Simulation summary

We ran GGA-PBE on a (001)-oriented ordered Na0.5Li0.5HfGe surface (P-4m2) and found that its WF is 2.59 eV.